First-principles data

Cu2CdSnTe4 (I-42m), -1.5% uniaxial strain along [100] / MACE-MPA-0 (machine-learned potential) / strain energy per atom: 0.564 meV/atom / uniaxial tensile stress (negative in compression): -0.375 GPa